Calculated properties

PtAuBi6 in C2/m, neutral Pt vacancy, 32-atom cell, from the pure elements / DFT (r2SCAN) (remark: doubtful) / formation energy 1.09 eV
Bi1 La14 Mg1 in P4/mmm, neutral La monovacancy (site 2 of 5), 32-atom cell, chemical potentials of the pure elements / MACE-MPA-0 (machine-learned potential) / formation energy 1.53 eV
Ca5Bi3 in P63/mcm, neutral Ca vacancy (3-fold site), 32-atom cell, Ca-rich / DFT (r2SCAN) / formation energy 1.36 eV
Hf4ZrSe10 in C2/m, neutral Se vacancy (site 1 of 3), 45-atom cell, from the pure elements / HSE06+D3(BJ) (remark: doubtful: it includes the strain energy of another functional's geometry) / formation energy 4.14 eV
Ba2PtPdGa6 in R-3m, neutral Pd vacancy, 40-atom cell, from the pure elements / r2SCAN+SOC (remark: doubtful: it includes the strain energy of another functional's geometry) / formation energy 1.81 eV
Ga2AlB3As6 in Cm, neutral B interstitial, 48-atom cell, from the pure elements / DFT (r2SCAN) / formation energy 2.85 eV
Pt1 S1 Te1 in C2/m, neutral S antisite on the Pt site, 36-atom cell, chemical potentials of the pure elements / SOGGA11 (remark: doubtful: it includes the strain energy of another functional's geometry) / formation energy 2.14 eV
Ni1 Pd2 Sc1 in P4/mmm, neutral Ni antisite on the Sc site, 32-atom cell, chemical potentials of the pure elements / SevenNet-l3i5 (machine-learned potential) / formation energy 3.15 eV
Ba2 Ga1 Te4 in P21/m, neutral Te monovacancy (site 3 of 3), 28-atom cell, chemical potentials of the pure elements / DFT (PBEsol) (remark: doubtful) / formation energy 1.04 eV
LiAg3I4 in I-42m, neutral I interstitial, 32-atom cell, from the pure elements / vdW-DF3-opt1 (remark: doubtful: it includes the strain energy of another functional's geometry) / formation energy 0.52 eV
Al3 Ga1 P1 Sb3 in R3m, neutral Ga monovacancy, 32-atom cell, chemical potentials of the pure elements / DFT (PBEsol) / formation energy 2.95 eV
Zn4Al3 in P63/m, neutral Zn vacancy (next to 3 Al and 9 Zn), 28-atom cell, Al-rich / DFT (r2SCAN) (remark: doubtful) / formation energy 0.15 eV
Ge1 Pt7 in Fm-3m, neutral Pt monovacancy (next to 12 Pt), 32-atom simulation cell, Pt-rich chemical potentials / DFT (PBEsol) / formation energy 1.15 eV
As2 Ba2 Mn1 O2 Zn2 in I4/mmm, neutral As monovacancy, 36-atom cell, chemical potentials of the pure elements / hybrid DFT (HSE06) (remark: doubtful: it includes the strain energy of another functional's geometry) / formation energy 2.80 eV
Cd4 S1 Se1 Te2 in P-4m2, neutral interstitial H, 32-atom cell, chemical potentials of the pure elements / r2SCAN+SOC (remark: doubtful: it includes the strain energy of another functional's geometry) / formation energy 1.65 eV
RbGaSbH in P3m1, neutral Rb interstitial, 36-atom cell, from the pure elements / DFT (LDA) (remark: doubtful: it includes the strain energy of another functional's geometry) / formation energy 1.25 eV
Pt1 Rh3 in I4/mmm, neutral Rh monovacancy (site 1 of 2), 32-atom simulation cell, Pt-rich chemical potentials / MACE-MPA-0 (machine-learned potential) / formation energy 1.51 eV
Pb6Cd2SeTe7 in Pm, neutral O interstitial, 32-atom cell, from the pure elements / DFT (PBEsol) / formation energy -0.69 eV
Rh1 Si2 Ti2 in P4/mbm, neutral Si antisite on the Rh site, 30-atom cell, chemical potentials of the pure elements / DFT (LDA) (remark: doubtful: it includes the strain energy of another functional's geometry) / formation energy 2.36 eV
Hf6C in P-31m, neutral Hf vacancy, 28-atom cell, C-rich / r2SCAN+SOC (remark: doubtful: it includes the strain energy of another functional's geometry) / formation energy 3.50 eV
Ba2 Ga4 Mg1 Zn3 in P-4m2, neutral Ga monovacancy (site 1 of 3), 30-atom cell, chemical potentials of the pure elements / DFT (r2SCAN) / formation energy 0.95 eV
Ca1 N4 P2 in Cc, neutral N monovacancy (site 2 of 4), 28-atom cell, chemical potentials of the pure elements / BEEF-vdW (remark: doubtful: it includes the strain energy of another functional's geometry) / formation energy 2.89 eV
F6 Hg1 Na3 in R3, neutral interstitial Cu, 30-atom cell, chemical potentials of the pure elements / hybrid DFT (HSE06) (remark: doubtful: it includes the strain energy of another functional's geometry) / formation energy -7.48 eV
Al1 B1 Ga1 N3 in Cmc21, neutral Al antisite on the B site, 24-atom cell, chemical potentials of the pure elements / PET-OMat-S+D3(BJ) (machine-learned potential) / formation energy -0.91 eV
Be12 Nb1 in I4/mmm, neutral Be monovacancy (10-fold site), 52-atom simulation cell, Nb-rich chemical potentials / MS-PBEl (remark: doubtful: it includes the strain energy of another functional's geometry) / formation energy 1.58 eV
sodium thiocarbonate in C2/c, neutral C monovacancy, 36-atom cell, chemical potentials of the pure elements / DFT (LDA) (remark: doubtful: it includes the strain energy of another functional's geometry) / formation energy -0.30 eV
Mg4CdZn3O8 in P3m1, neutral O vacancy (site 2 of 8), 48-atom cell, from the pure elements / hybrid DFT (HSE06) (remark: doubtful: it includes the strain energy of another functional's geometry) / formation energy 4.82 eV
Ir1 Pd1 Ti6 in Pm-3, neutral Pd antisite on the Ti site, 32-atom cell, chemical potentials of the pure elements / r2SCAN+SOC / formation energy -0.89 eV
Sc4H11F in Cm, neutral H vacancy (site 7 of 11), 32-atom cell, from the pure elements / DFT (PBEsol) (remark: doubtful: a label or description may not fit the structure that was computed) / formation energy 0.32 eV
Al2 Cu9 Ge1 in P4/mmm, neutral interstitial O, 48-atom cell, chemical potentials of the pure elements / MACE-MPA-0 (machine-learned potential) / formation energy -1.30 eV
Al1 Mg7 in I4/mmm, neutral native Mg interstitial, 40-atom simulation cell, Al-rich chemical potentials / OFR2 (remark: doubtful: it includes the strain energy of another functional's geometry) / formation energy 1.59 eV
Al2 Ge1 Mg1 N4 in Pm, neutral native Ge interstitial, 32-atom cell, chemical potentials of the pure elements / r2SCAN+D3(BJ)-ATM / formation energy 8.58 eV